First-principles data

crystal & symmetry & functional & density [g cm⁻³] & decomposition energy (negative if stable) [meV atom⁻¹] & cohesive energy per atom [eV per atom] \\
\hline
As₂GaIn & #112 & DFT-r2SCAN & 5.45 & 17 & 3.15 \\